Simulation summary

* ThVB4 (Cmmm): DFT (PBEsol) D(E) averaged from about 0.4 eV below to about 0.4 eV above E_F 0.268 states/eV per atom, G_H 193.3 GPa, VRH Young's modulus 450.9 GPa, Poisson's ratio (Hill) 0.166, isotropic aggregate V_P 7.565 km/s, transverse sound velocity v_t of the polycrystalline aggregate 4.787 km/s
* 4Hb-TaSe2 (P63/mmc), -1.2% biaxial strain in the (0001) plane: DFT (PBE) D(E) averaged from about 0.4 eV below to about 0.4 eV above E_F 0.514 states/eV per atom
* Fe2Co6NiSi3 (I4/mmm, No. 139), +1% uniaxial strain along [100]: DFT (PBEsol) D(E) averaged from about 0.4 eV below to about 0.4 eV above E_F 0.904 states/eV per atom, spin polarization near the Fermi level -45.48 %, largest on-site spin moment 2.700 μ_B, strain energy E_s 0.599 meV/atom, σ (uniaxial, tension positive) 2.163 GPa
* WMn (P4/mmm): DFT (PBEsol) D(E) averaged from about 0.4 eV below to about 0.4 eV above E_F 1.210 states/eV per atom, largest on-site spin moment 0.724 μ_B
* Hf2NbCr2C5 (R3m), spins ferromagnetic: r2SCAN meta-GGA D(E) averaged from about 0.4 eV below to about 0.4 eV above E_F 0.285 states/eV per atom, spin polarization near the Fermi level 37.05 %, largest on-site spin moment 2.232 μ_B
* TiTa2NbAl12 (Pmmm, No. 47), +4.5% shear strain between [010] and [001]: DFT (PBE) D(E) averaged from about 0.4 eV below to about 0.4 eV above E_F 0.250 states/eV per atom, strain energy E_s 10.39 meV/atom, τ 4.627 GPa
* RuCo2NiSi8 (P4/mmm, No. 123), at 8 GPa: DFT-LDA D(E) averaged from about 0.4 eV below to about 0.4 eV above E_F 0.336 states/eV per atom
* rock-salt HfN (Fm-3m): DFT (PBE) D(E) averaged from about 0.4 eV below to about 0.4 eV above E_F 0.291 states/eV per atom
* Ta2W2Se5Te3 (P3m1, No. 156): r2SCAN meta-GGA (remark: doubtful: the average over energy may be far from the value at the Fermi level itself, and can even change the other way) D(E) averaged from about 0.4 eV below to about 0.4 eV above E_F 0.423 states/eV per atom
* Co3Ni3Sn4S4 (Cm, No. 8), -1.6% biaxial strain in the (001) plane: DFT (PBEsol) D(E) averaged from about 0.4 eV below to about 0.4 eV above E_F 0.613 states/eV per atom, strain energy E_s 4.581 meV/atom, average in-plane normal stress (+ tensile, − compressive) -3.116 GPa
* Ta2NbP3 (P3m1, No. 156): r2SCAN meta-GGA D(E) averaged from about 0.4 eV below to about 0.4 eV above E_F 0.593 states/eV per atom
* Cs2K2NCl (Pm, No. 6): DFT (PBEsol) D(E) averaged from about 0.4 eV below to about 0.4 eV above E_F 0.508 states/eV per atom